- NbCo$_{4}$Ag intermetallic (space group F-43m), neutral silver monovacancy, relative to the pure elements, supercell of 24 atoms: DFT (r2SCAN) E$_{f}$ 1.70 eV
- W2TiSi2C5 (space group P3m1), neutral Si vacancy (site 2 of 2), 40-atom cell, from the pure elements: DFT (PBEsol) E$_{f}$ 3.85 eV
- YAgAl intermetallic (space group P-6m2), neutral yttrium monovacancy (site 1 of 2), relative to the pure elements, supercell of 36 atoms: DFT (PBEsol) (remark: doubtful: a label or description may not fit the structure that was computed) E$_{f}$ 3.01 eV
- double perovskite NbEuBa$_{2}$O$_{6}$ (space group I4/m), neutral oxygen monovacancy (6-fold site), relative to the pure elements, supercell of 30 atoms: DFT (PBEsol) E$_{f}$ 3.78 eV